Computed values

We ran r²SCAN+U on Mn$_2$RhGeO$_6$ (R3) and found that its magnetic moment is 0.90 μ_B/atom.

When LaYI$_3$Cl$_3$ (P$\bar{6}$) is calculated with r²SCANh, the calculated bandgap is 3.58 eV.

We ran r²SCAN+U on ZnFeO$_2$ (C2/m) and found that its calculated smallest valence-to-conduction band separation at the same k-point is 1.49 eV.

When BaLaNiTcO6 (P1) is calculated with r²SCAN+U, the maximum local moment m$_{max}$ is 1.69 Bohr magnetons, the spontaneous magnetization is 0.00 T and the energy change from FM to the most stable non-FM ordering is -5 meV per magnetic atom.

When RbBr (P6$_3$/mmc) is calculated with HSE, the calculated bandgap is 5.21 eV. Measurements on RbBr (Fm-3m) find a band gap of 7.7 eV (single crystal).

We ran HSE on La$_3$SbO$_3$F$_3$ (R$\bar{3}$m) and found that its calculated bandgap is 1.91 eV.

We ran r²SCAN on GdHf2TaB6 (Pm) and found that its K$_0$ is 192 GPa.

We ran r²SCAN+rVV10 on RbNbO2 (P63/mmc) and found that its shear modulus G is 96 GPa and its modulus of elasticity in tension is 238 GPa.

When β1-ThK2F6 is calculated with r²SCAN+rVV10, the magnetic moment is 0.00 μ_B/atom.

When LaTiO3 (R-3c) (u: 6.0, double counting: following, kelvin: 600) is calculated with PBEsol+DMFT at 600 K with U = 6 eV, the percentage of magnetic-ion-derived states at the poorer edge of the DMFT gap E$_g$, reported as 0 if E$_g$ is zero or set by a wide band is 0.0 %.

When spinel MgSc$_2$S$_4$ is calculated with r²SCAN, the E$_{form}$ is -2.06 eV/atom.

We ran r²SCAN+rVV10 on K$_2$HgO$_2$ (I4/mmm) and found that its K$_0$ is 37 GPa.

When alpha-SnTe is calculated with HSE, the calculated smallest valence-to-conduction band separation at the same k-point is 0.29 eV. In the lab, SnTe (rock-salt, Fm-3m) shows a band gap of 0.3 eV (0 K, direct).

We ran GGA-PBE on Li$_3$MnF$_5$ (Cmc2$_1$) and found that its volume per atom is 11.5 Å^3/atom.

When FeNiP (P4/nmm) is calculated with r²SCAN, the maximum local moment m$_{max}$ is 2.47 Bohr magnetons, the spontaneous magnetization is 0.00 T, the magnitude of the spin polarisation P at the Fermi energy is 0.0 % and the energy change from FM to the most stable non-FM ordering is -146 meV per magnetic atom.

When Y$_5$Mg (R32) is calculated with r²SCAN, the volume per atom is 32.0 Å^3/atom.